Simulation summary

Mn (space group R3c)
functional: r2SCAN
dNN(Mn–Mn): 2.44 Å